Q: What does DD-PBE0 on HSE06 geometries give for Br on O's site in bixbyite In2O3 (space group Ia-3) (charge +2, spin 1/2, about C1 symmetry, nucleus: In with 5 O at 2.06 to 2.22 Å and 1 Br at 2.97 Å, 5.12 Å from the atom with the most spin) (remark: the isotropic part lacks core polarization)?
A: The ¹¹⁵In isotropic hyperfine constant is -45.7 MHz and the ¹¹⁵In anisotropic HF coupling A_aniso (A∥ = A_iso + 2A_aniso) is 2.25 MHz.